First-principles data

r²SCAN on HSE06 geometries gives the As-N pair (AsSi–NC) in 4H-SiC (P63mc, hexagonal) (4H polytype, charge +1, spin 1/2, on the hexagonal site of C and the quasi-cubic site of Si, about Cs symmetry, nucleus: Si with 4 C at 1.86 to 1.89 Å, 3.02 Å from the atom with the most spin, mean of 2 alike) (remark: the isotropic part lacks core polarization) a ²⁹Si Fermi contact term of -31.4 MHz and an anisotropic part b of the silicon-29 hyperfine interaction (where A∥ = a + 2b) of -2.14 MHz. DD-PBE0 on HSE06 geometries predicts that the N-Sn pair (NSi–SnSi) in Si (charge 0, spin 1/2, about C3v symmetry, nucleus: Si with 4 Si at 2.34 to 2.36 Å, 3.94 Å from the atom with the most spin, mean of 3 alike) (remark: the isotropic part lacks core polarization) has a ²⁹Si Fermi contact term of -18.1 MHz and an anisotropic part b of the silicon-29 hyperfine interaction (where A∥ = a + 2b) of -2.18 MHz. HSE06 predicts that the C-vacancy pair (CSi–VSi) in beta-Si3N4 (charge 0, spin 1, about C1 symmetry, nucleus: Si with 4 N at 1.70 to 1.80 Å, 1.7 Å from the atom with the most spin) (remark: the ground state is unsure; the isotropic part lacks core polarization) has a ²⁹Si Fermi contact term of 15.8 MHz and an anisotropic part b of the silicon-29 hyperfine interaction (where A∥ = a + 2b) of -0.84 MHz. DD-PBE0 on HSE06 geometries gives the C-Ge pair (CSi–GeSi) in α-quartz SiO2 (charge +1, spin 1/2, about C1 symmetry, nucleus: Si with 4 O at 1.61 to 1.62 Å, 4.17 Å from the atom with the most spin) (remark: the isotropic part lacks core polarization) a ²⁹Si Fermi contact term of 1.03 MHz and an anisotropic part b of the silicon-29 hyperfine interaction (where A∥ = a + 2b) of -0.18 MHz.